Computed values

[transition-state theory on rev-vdW-DF2//r2SCAN+rVV10] bare Ru(0001), reaction C6H9* + H2O → hexyne + OH* at a full inhibitor layer of 3-hexyne (bound by hexyne → C6H9* + ½ H2; 3.2 per nm²), 1.57 nm² cell, gas at 10 Pa (remark: r2SCAN+rVV10 missed its lab check on layers' densities and losses; a higher saddle may lie on the way): Ea(from adsorbed state, 250 °C) in the Arrhenius rate law = 0.73 eV, log10 of the first-order rate constant for reaction of the adsorbed species, in s⁻¹, at 250 °C = 5.7, log10 of the backward rate constant (s⁻¹) at 250 °C = 4.1, log10 γ (γ = reaction probability per collision) at 250 °C = -16.8